Calculated properties

According to DFT (PBE), TiTaN in P3m1 has a V/N of 13 A^3/atom.